| compound | space group | case | functional | remark | isotropic ³³S hyperfine coupling a [MHz] | axial ³³S hyperfine coupling b (A∥ = a + 2b) [MHz] |
|---|---|---|---|---|---|---|
| α-quartz silicon(IV) oxide | No. 154 | S_O–Zr_Si complex, charge +3, spin 1/2, about C1 symmetry, nucleus: S with 1 O at 1.58 Å and 1 Si at 2.34 Å, part of the defect and with the most spin | HSE06 | the isotropic part lacks core polarization | 35.4 | 80.6 |